Calculated properties

amorphous In-Ga-Zn oxide (In:Ga:Zn = 1:1:2), Zn atom (with a share of the trapped electrons; neighbours O at 1.90, 2.02 and 2.09 Å; nearest metal Ga at 2.46 Å; 1.81 Å from the defect) at an O vacancy with one H 2.1 Å away (charge -1; as H on metal; the missing O was bonded to 1 Ga and 3 Zn; the metals nearest to the vacant site are Ga at 1.5 Å, Zn at 1.7 Å, Zn at 1.8 Å, Zn at 2.0 Å and Zn at 3.3 Å) | DFT (r2SCAN) (remark: such values missed their lab check; a learned potential made the glass; it may ionize in a larger cell; metals trap two of the electrons, and in HSE06 such forms are almost never as stable as charge +1; the sign means little, as η is near 1) | C_Q(⁶⁷Zn) -21.2 MHz | ηQ 0.92
fluorinated monoclinic HfO2(001), with 7.6 bridging F per nm², surface Hf atom (bonded to 4 O and 2 F, and to F of the adsorbate; 1.5 Å below the adsorbate-free surface's top heavy atom) beside reacted NF3 (split into NO (with O from the slab, with no bond to the surface) and 3 × F (on Hf)), coverage 0.95 per nm² | r2SCAN ΔSCF on r2SCAN+rVV10 geometries (remark: its lab check passed, but had no case like this; one of several forms of this termination; the surface is metastable, as it has a lower form; its calibration, in a metal, may not carry over; other products may be lower; less sure for a transition metal in a compound) | Hf 4f7/2 core ionization energy (relative to the vacuum level of the surface with no adsorbate, calibrated using one experimental peak) 23.57 eV
hexagonal HfB2 (space group P6/mmm), W_Hf | DFT (r2SCAN) | partial charge on tungsten from Bader analysis 0.98 e | W site moment, m(W) 0 Bohr magnetons | defect relaxation volume -4.5 Å3 | minimum W-B distance 2.49 Å | minimum W-Hf distance 3.13 Å
a-GaZnO (Ga:Zn = 2:1), Ga atom (with a share of the trapped electrons; neighbours O at 1.88, 1.98 and 2.03 Å; nearest metal Ga at 2.43 Å; 1.42 Å from the defect) at an O vacancy (charge 0; the missing O was bonded to 2 Ga and 1 Zn; nearest metals Ga at 1.4 Å, Ga at 1.7 Å, Zn at 2.3 Å, Ga at 3.1 Å and Ga at 3.1 Å) | DFT (r2SCAN) (remark: such values missed their lab check; a learned potential made the glass) | C_Q(⁷¹Ga) -32.0 MHz | ηQ 0.63
an intermediate of the gas-phase ligand exchange TaH(CH3O)4 + BH3 → TaH2(CH3O)3 + BH2OCH3, singlet, with both the old and the new bonds | PW6B95-D3(BJ)//ωB97X-D3(BJ) (remark: not checked against measurements) | H(298 K) − ΣH(free reactants, 298 K) -137.4 kJ mol⁻¹
ZnO, (V_O–In_Zn) defect complex, net spin 0 μB at charge +3 and 1 μB at charge +2, in a metastable form at charge +2 | hybrid DFT (HSE06) (remark: one charge is never the lowest (negative U); the pair isn't bound at some charges; one vibration describes it poorly; such values missed their lab check) | Huang–Rhys factor in charge state +3, starting from the geometry of charge state +2 68 | effective vibrational quantum ħΩ at charge +3 along the generalized coordinate Q between charge states +3 and +2 19 meV | effective vibrational quantum ħΩ at charge +2 along the generalized coordinate Q between charge states +3 and +2 14 meV
one-monolayer-thick NbOI2 nanosheet adopting the NbOI2 structure type, at +2% strain along the halogen-bridged axis with the other axis held, relaxed from a polar start | DFT (LDA) (remark: not checked against measurements; it has no polar well) | calculated electronic band gap 0.54 eV
Si0.5Ge0.5(100)(2×1) surface with one chlorine atom bonded to each end of every dimer, N atom (in N2, which has no bond to the surface; bonded to N; one of 2 alike) of reacted N2O (split into N2 (with no bond to the surface) and O (on Si)), coverage 0.82 per nm² | r2SCAN ΔSCF on r2SCAN+rVV10 geometries (remark: one random arrangement of the alloy; other products may be lower; less sure, as electrons probably drifted into a level that the hole pulls down; a charge-transfer final state, so the main line may lie higher) | N 1s core ionization energy (relative to the vacuum level of the surface with no adsorbate, calibrated using one experimental peak) 406.82 eV
the reaction IrF6* → IrF5* + F* on Ir(211) precovered with 3.7 Al per nm², 1.09 nm² cell | rev-vdW-DF2 (remark: the surface itself rearranges) | breaking Ir-F bond distance at the TS 2.21 Å | ν‡ (magnitude of the imaginary frequency, fixed slab) 35 cm-1 | net atomic Bader charges summed over the adsorbate in the transition state -2.49 e | ZPE correction to the forward barrier -0.01 eV
the reaction SiH3CH3* → SiH2CH3* + H* on Si-terminated tetragonal WSi2(112) precovered with 18.5 W per nm², 1.24 nm² cell | rev-vdW-DF2 (remark: this method missed its lab check on clean surfaces' barriers; an adsorbed state may be short-lived; it may split as it lands; the barrier may be far too high, as the path may not begin at the reactant's lowest pose; the layer is metastable; the barrier may be far too high, as the top wasn't joined to the reactant; no saddle, as the path falls straight to the products) | barrier along the proposed path, relative to the adsorbed reactant 0.54 eV
the reaction MoO(NH3)Cl4* → MoO(HCl)(NH2)Cl3* on Mo/N-terminated β-Mo2N(001) | r2SCAN+rVV10//rev-vdW-DF2 (remark: this method puts whole depositions too far uphill) | ΔE of reaction with adsorbates at infinite separation 1.48 eV
Si(111), with one H on each top Si atom, band of the umbrella of CH3 bonded to Si (3 modes per cell) at the reacting site after the step Si-H* + SiMe3(NMe2) → Si-SiMe3* + HNMe2, 1.2 nm² cell | r2SCAN+rVV10 (remark: not checked against measurements; the product may have lower forms) | IR intensity per cell with the field normal to the surface 3.1 km/mol
the product complex of the gas-phase reaction Si(CH3)2(N(CH3)2)2 + Si(OH)3(Si(OH)3) → Si(CH3)2(N(CH3)2)(Si(OH)3) + Si(OH)3(N(CH3)2), singlet; second reactant: a molecular model of an oxygen vacancy, which is an Si-Si bond; surface modeled: silica | PBE0-D3(BJ)//ωB97X-D3(BJ) (remark: not checked against measurements) | H(298 K) − ΣH(free reactants, 298 K) -93.6 kJ mol⁻¹
Ge dangling bond bonded to two Si atoms and one Ge atom near the interface between SiO2 and fully relaxed Si0.25Ge0.75(001), 1.4 Å into the Si0.25Ge0.75 from interface 1, total charge 0, reaction: Ge• + NH3 → Ge-NH2 + H | LC-ωPBE (remark: one path at one site in one model; the bonds that change differ from those named; the released atom ends up bonded, not free; an end point may not be fully relaxed; the products have a lower arrangement; not checked against measurements) | energy of the final state with respect to the neutral dangling bond plus free NH3 0.86 eV
alpha-Ga2O3 (space group R-3c), La on Ga's site, neutral, La relaxed off the site, 1e20 defects/cm³ | r2SCAN + T-matrix and Boltzmann transport (remark: this method missed its lab check; the change in the bonds probably reaches beyond the atoms calculated) | mean inverse phonon lifetime at 1.5 THz from defect-induced force-constant changes alone 1.0 ns⁻¹ | mean inverse phonon lifetime at 2 THz from defect-induced force-constant changes alone 3.8 ns⁻¹ | mean inverse phonon lifetime at 3 THz from defect-induced force-constant changes alone 46 ns⁻¹ | mean inverse phonon lifetime at 4 THz from defect-induced force-constant changes alone 100 ns⁻¹ | mean inverse phonon lifetime at 6 THz from defect-induced force-constant changes alone 70 ns⁻¹ | mean inverse phonon lifetime at 8 THz from defect-induced force-constant changes alone 140 ns⁻¹
a-GaZnO (Ga:Zn = 1:5), O atom (bonded to 4 Zn; 3.11 Å from the defect) at an O vacancy holding one H (charge +1; as H on metal; the missing O was bonded to 1 Ga and 2 Zn; nearest metals Zn at 1.7 Å, Zn at 1.9 Å, Ga at 2.4 Å, Zn at 2.8 Å and Zn at 2.8 Å) | LAK on r2SCAN geometries (remark: such values missed their lab check; a learned potential made the glass; the sign means little, as η is near 1) | oxygen-17 quadrupolar coupling C_Q -2.16 MHz